DFT results

DSH gives Ca7CuPt2O12 (C2) a calculated energy gap between occupied and unoccupied states of 5.408 eV and a largest local spin magnetic moment μ_spin of 0.858 μ_B.